Crystal	Space group	System	Method	Remark	Result
clean TiN(100) surface	-	ordered monolayer of the phosphonic acid C8H19O3P (R-PO(OH)2 → RPO3* + H2, R = octyl), molecules packed at 3.2 per nm², 2 to a cell	BEEF-vdW on rev-vdW-DF2 geometries	not checked against measurements	reaction energy per molecule (from the uncoated surface and the gas, negative if favourable) -3.27 eV; work function of the uncoated surface 3.15 eV
amorphous SiCN:H with a hydrogen content of 21 at.% (simulation cell Si46N32C26H28)	-	one Xe atom	rev-vdW-DF2 on r2SCAN+rVV10 geometries	not checked against measurements; the glass is a bond-switching model; in some cells counted from a lower form of the glass, or the gas only turns or shifts at the saddle	barrier to permeation (highest point of the easiest path through the glass, relative to the free gas, median over 5 cells) 4.54 eV; barrier to diffusion (highest point of the easiest path through the glass, relative to the lowest site, median over 5 cells) 4.23 eV
Na-for-In substitution in a freestanding monolayer of InSe	-	-	dielectric-dependent range-separated hybrid r2SCAN	the same atoms are lower as another defect; such values missed their lab check	transition level above valence band (0/-1) 1.84 eV; transition level below conduction band (0/-1) 1.34 eV; transition level relative to the vacuum level (0/-1) -5.11 eV; transition level above valence band (+2/0) 0.43 eV; transition level below conduction band (+2/0) 2.75 eV; transition level relative to the vacuum level (+2/0) -6.51 eV
vacuum-separated HfO2 (001) slab containing 6 cation planes and constructed from the non-centrosymmetric orthorhombic structure (space group Pca2_1)	-	polar c axis, 1×2 supercell, 2 OH⁻ adsorbed on the positive surface and as many H⁺ on the negative, 1 Ca substituting for Hf and 1 O vacancy, all per 52 Å² cell, dopants in the central layers	r2SCAN+rVV10	not checked against measurements; sensitive to the arrangement of H; the k-mesh can miss a band edge	ionisation energy (polarization's positive face) 6.67 eV; ionisation energy (polarization's negative face) 7.03 eV; electron affinity (polarization's positive face) 2.35 eV; electron affinity (polarization's negative face) 2.72 eV; theoretical band gap (counting any surface states) 4.3 eV
a free-standing (001) film of 6 cation layers cut from polar orthorhombic (Pca21) Hf0.5Zr0.5O2	-	polar axis c, Hf and Zr in alternate planes, with 4 H2O taken up on each face and 1 × (H⁺ taken off on the positive face and H⁺ added on the negative face) per 26 Å² cell	PBEsol on r2SCAN+rVV10 geometries	not checked against measurements	surface energy (mean of both faces, relative to the crystal and free H2O at 0 K) -1.1 J/m²; energy relative to the bulk monoclinic (P21/c) phase and free H2O at 0 K -251.6 meV per cation; energy of the crystal that it was cut from relative to the bulk monoclinic (P21/c) phase 55.8 meV per cation
Mo(110) (clean surface)	-	O atom (bonded to C, and to 2 Mo of the surface) of intact adsorbed CF3COOH, surface coverage 0.89 nm⁻²	RPBE ΔSCF on r2SCAN+rVV10 geometries	its lab check passed, but had no case like this	core-level O 1s binding energy (from the Fermi level, calibrated to one measured line) 531.43 eV
wurtzite ZnO doped with 16.7% Mg on the cation sites	-	(0001) film, in-plane biaxial strain +3%, a single quasi-random Zn40Mg8O48 configuration	r2SCAN+rVV10	-	mean Bader charge of Zn 1.28 e; mean Bader charge of Mg 1.74 e; mean Bader charge of O -1.36 e
GaN	P63mc	N vacancy at the threading screw (c-type) dislocation, Burgers vector [0001], line along [0001], lowest core structure found, one defect per 10.4 Å of line	r2SCAN meta-GGA	-	distance of its best site from the core's centre (charge +1) 0.5 Å; excess Voronoi volume of its best site in the clean core (charge +1) -3.9 %
gaseous InMe2(OtBu)	-	name: (tert-butoxo)dimethylindium	ωB97M-V without VV10//ωB97X-D3(BJ)	-	dipole moment 1.97 D
cassiterite (stannic oxide)	-	Sn vacancy defect paired with a Nb-for-Sn substitution, charge -3, atom: O with 2 Sn at 1.92 to 1.95 Å, 2.2 Å from the defect	HSE06 ΔSCF on r2SCAN geometries	such values missed their lab check	core-level O 1s binding-energy shift (relative to the perfect crystal) -2.63 eV
gas-phase reaction HfF4(NHMe2) → HfF4 + HNMe2	-	-	a collision-limit estimate on CCSD(T)//PBE0-D3(BJ)	not checked against measurements	log10 of an upper bound on the high-pressure rate constant in s⁻¹ (200 °C) 4.8; log10 of an upper bound on the high-pressure rate constant in s⁻¹ (300 °C) 7.1; log10 of an upper bound on the high-pressure rate constant in s⁻¹ (400 °C) 8.7
single Ir atom inserted into an organosilicate glass network (SiCOH) with a 2:3 ratio of methyl groups to Si atoms	-	net charge +1, mean of per-cell minimum-energy sites	r2SCAN meta-GGA	this method missed its lab check; the glass is a bond-switching model	distance from Ir to its nearest atom 1.55 Å
Ru(0001) with 1.0 F per nm² on its terrace	-	etch step *RuO2 + *F → RuO2F(g) (the Ru is an adatom, and takes F from the terrace), 1.01 nm² cell	RPBE//r2SCAN+rVV10	not checked against measurements; a higher saddle may lie on the way; a structure isn't fully relaxed; its electronic state is in doubt	activation barrier 0.36 eV; reverse barrier (from the adsorbed products) 0.85 eV
isolated Cr⁰–Hf⁰ atom pair	-	lowest state found, referenced to the free atoms	scalar-relativistic Hartree-Fock	not checked against measurements; lacks spin-orbit coupling, which matters here	interaction energy (1.6 Å apart) 10.64 eV; interaction energy (1.8 Å apart) 5.586 eV; interaction energy (2 Å apart) 3.236 eV
clean (0001) facet of α-phase Al2O3	-	ordered monolayer of the phosphonic acid C10H6F17O3P (R-PO(OH)2 → RPO3H* + H*, R = 1H,1H,2H,2H-perfluorodecyl, H* on a surface anion), molecules packed at 2.04 per nm², 2 to a cell	optB88-vdW on rev-vdW-DF2 geometries	this kind of calculation missed its lab check; such changes were mostly too negative; protons moved, so the layer isn't quite the equation's product; includes a rearrangement of the surface	change in work function on coating (the step in the vacuum level, with no band bending) 0.20 eV
Cl interstitial in amorphous In-Ga-Zn-O (In:Ga:Zn = 1:1:4)	-	charge -1, as a chloride ion, with Cl bonded to Zn at 2.31 Å, Zn at 2.71 Å	r2SCAN meta-GGA	a learned potential made the glass	highest harmonic wavenumber of the defect's atoms, with the host held 250 cm-1; Bader charge of that Cl -0.69 e
formation of AlF2* and CH3CH(CH2)CH3* from Al(CH3CH(CH2)CH3)F2* on the RuAl(100) surface terminated by aluminum	-	-	harmonic transition-state theory on RPBE//rev-vdW-DF2	-	log10 of the forward rate constant in s⁻¹ (200 °C) -0.5; log10 of the forward rate constant in s⁻¹ (300 °C) 1.8; log10 of the forward rate constant in s⁻¹ (400 °C) 3.5; log10 of the backward rate constant in s⁻¹ (300 °C, per site at unit coverages) 7.4; log10 of the reaction probability per collision from the gas (300 °C) -2.9
solid Ga2(C8H18As)2(Et)4 (C8H18As has SMILES CC(C)(C)[As-]C(C)(C)C)	-	P2/c molecular solid, 2 f.u. in each primitive cell, hypothetical packing borrowed from the analogous indium compound	rev-vdW-DF2	this method missed its lab check on differences between like compounds; melting and decomposition are ignored; this method overstates metal-organics' vapor pressures, on average over tenfold; this functional's sublimation energies depend on the pseudopotentials	log10 of the vapor pressure in Pa (25 °C) -7.8; log10 of the vapor pressure in Pa (150 °C) 0.0; log10 of the vapor pressure in Pa (200 °C) 1.9; log10 of the vapor pressure in Pa (250 °C) 3.5; sublimation temperature at a vapor pressure of 1 Torr 479 K
CoSi2 (cobalt disilicide)	Fm-3m, No. 225	fluorite structure, uniaxial tension along [111], all other stress components relaxed	r2SCAN meta-GGA	the structure may change to another form before the highest stress	true tensile stress (at 9.4% tensile strain) 13.2 GPa; true tensile stress (at 10% tensile strain) 13.1 GPa; true tensile stress (at 12.5% tensile strain) 17.3 GPa; true tensile stress (at 15% tensile strain) 21.9 GPa; true tensile stress (at 17.5% tensile strain) 25.9 GPa; true tensile stress (at 20% tensile strain) 29.5 GPa
non-crystalline InGaZnO4 formed by cooling at 3 kelvin per picosecond	-	O atom (bonded to 1 In, 1 Ga and 1 Zn at 1.85 to 2.19 Å), quenched structure 8, no defects	r2SCAN with semicore states	such values missed their lab check; a learned potential made the glass	quadrupole coupling C_Q of ¹⁷O 5.49 MHz
amorphous mixed oxide of indium, gallium and zinc in the atomic proportions 2:2:1	-	In atom (bonded to 5 O at 2.08 to 2.58 Å), quenched structure 5, no defects	r2SCAN meta-GGA	such values missed their lab check, which had only other elements; a learned potential made the glass	quadrupole coupling C_Q of ¹¹⁵In -194 MHz; field-gradient asymmetry η 0.32
bixbyite In2O3	Ia-3	S on O's site	r2SCAN with HSE06 band edges	an unsure finite-size correction; the host's gap may be too narrow	transition level above valence band (+6/+4) 0.75 eV; transition level below conduction band (+6/+4) 1.85 eV; transition level above valence band (+4/+2) 1.10 eV; transition level below conduction band (+4/+2) 1.51 eV
otherwise hydrogen-covered GaN (0001) face with a single Al atom incorporated at the closest equivalent outermost-layer site not directly bonded to the reaction center	-	reaction CH3* + H* → CH4(g) (recombinative desorption) at two neighbouring top atoms (Ga-CH3 and Ga-H), H on 3 of every 4 surface atoms, 1.05 nm² slab cell	transition-state theory on RPBE//r2SCAN+rVV10	r2SCAN+rVV10 missed its lab check on barriers	log10 of the rate constant of crossing the barrier in s⁻¹ (700 °C) 1.0; log10 of the rate constant of crossing the barrier in s⁻¹ (900 °C) 3.1; log10 of the rate constant of crossing the barrier in s⁻¹ (1100 °C) 4.5
Rb5Cd2Tl11	Amm2, No. 38	r2SCAN cell and atomic positions, with b > c > a	LAK	-	ballistic conductance per area (across the (001) plane) 0.0326 ×10¹⁵ S/m²; ballistic conductance per area (across the (100) plane) 0.221 ×10¹⁵ S/m²; ballistic conductance per area (across the (010) plane) 0.0442 ×10¹⁵ S/m²; ballistic conductance per area (across the (110) plane) 0.212 ×10¹⁵ S/m²; ballistic conductance per area (across the (101) plane) 0.204 ×10¹⁵ S/m²; ballistic conductance per area (across the (011) plane) 0.0366 ×10¹⁵ S/m²